Calculated properties

At the rev-vdW-DF2 level, Pt3TeS5 [Cm] (+3% uniaxial strain along [010]) shows a DOS near EF (about ±0.2 eV) of 0.143 states/eV per atom.
According to r²SCAN+rVV10, Mg3Sc3Rh2 [P-62m, no. 189] has a DOS near EF (about ±0.2 eV) of 0.596 states/eV per atom.
According to DFT (PBEsol), VIn2F4 [I4/mmm, no. 139] has a DOS near EF (about ±0.2 eV) of 0.614 states/eV per atom, a spin polarisation of the electronic states near the Fermi level of 57.99 %, a C11 of 124.2 GPa, a C12 of 19.27 GPa, a C13 of 38.90 GPa and a C33 of 45.78 GPa.
At the rSCAN level, MnAl2 [P4/mmm, no. 123] (keeping the MnGa2 lattice) shows a DOS near EF (about ±0.2 eV) of 0.414 states/eV per atom, an average electron speed at the Fermi level of 5.279 10⁵ m/s, a spin polarisation of the electronic states near the Fermi level of -21.74 % and a maximum spin magnetic moment on a single atom of 2.168 Bohr magnetons.
According to hybrid DFT (HSE06), Y3AlN [Pm-3m, no. 221] (+1.6% equibiaxial strain in (111)) has a DOS near EF (about ±0.2 eV) of 0.363 states/eV per atom, a strain energy per atom of 7.148 meV per atom and an avg. in-plane stress (+ = tension) of 3.226 GPa.
According to DFT (r2SCAN), Pd2Ga3 [P-3m1] has a DOS near EF (about ±0.2 eV) of 0.264 states/eV per atom.
At the vdW-DF-cx level, PtBiTe [Pmn21] shows a DOS near EF (about ±0.2 eV) of 0.518 states/eV per atom.
According to DFT (PBEsol), Zn3GeAl [P63mc, no. 186] (remark: doubtful: the k-mesh, or the interpolation on it, may be too coarse) has a DOS near EF (about ±0.2 eV) of 0.288 states/eV per atom.
At the DFT (LDA) level, Mg2Pd3Sb [P-3m1, no. 164] shows a DOS near EF (about ±0.2 eV) of 0.359 states/eV per atom.
According to hybrid DFT (HSE06), TaNbCu3Al3 [P4mm] has a DOS near EF (about ±0.2 eV) of 0.346 states/eV per atom, an isotropic shear modulus μ (Hill approximation) of 67.44 GPa, a Young's modulus E in the Hill approximation of 174.6 GPa, a C11 of 208.5 GPa, a C12 of 119.2 GPa and a C13 of 105.3 GPa.
At the DFT (PBEsol) level, CaAg4P2 [R-3m, no. 166] shows a DOS near EF (about ±0.2 eV) of 0.118 states/eV per atom, an isotropic shear modulus μ (Hill approximation) of 24.53 GPa, a Young's modulus E in the Hill approximation of 66.88 GPa, a C11 of 144.8 GPa, a C12 of 86.29 GPa and a C13 of 49.26 GPa.
According to DFT (PBEsol), RuW2N3 [Cm, no. 8] has a DOS near EF (about ±0.2 eV) of 0.291 states/eV per atom, an isotropic shear modulus μ (Hill approximation) of 142.2 GPa, a Young's modulus E in the Hill approximation of 371.2 GPa, a directionally averaged bare plasma frequency of 3.286 eV, an orientation-averaged ρλ product of 19.09 10⁻¹⁶ Ω m² and a Hill-averaged Poisson ratio of 0.305.
At the DFT (PBEsol) level, BaIn2 [Imma] shows a DOS near EF (about ±0.2 eV) of 0.229 states/eV per atom.
According to LAK, fluorite-type CoSi2 (+2% equibiaxial strain in (001)) has a DOS near EF (about ±0.2 eV) of 0.337 states/eV per atom, an average electron speed at the Fermi level of 7.501 10⁵ m/s, a strain energy per atom of 5.348 meV per atom and an avg. in-plane stress (+ = tension) of 3.959 GPa.
According to r²SCAN+SOC, FeIr2Cd3 [P4/mmm] (remark: not the ground state) has a DOS near EF (about ±0.2 eV) of 0.395 states/eV per atom, a maximum spin magnetic moment on a single atom of 3.090 Bohr magnetons and a largest absolute orbital contribution to an atom's magnetic moment of 0.090 Bohr magnetons.
At the TM level, La2NiO2 [I4/mmm, no. 139] (keeping the La2NiN2 lattice) shows a DOS near EF (about ±0.2 eV) of 0.506 states/eV per atom.